tetragonal yttrium lutetium niobium oxide (YLuNb2O8) [I-4, #82] | DFT (LDA) (remark: doubtful: it includes the strain energy of another functional's geometry) | ΔE_mix vs. I41/a YNbO4 and I41/a LuNbO4: 0.846 meV atom⁻¹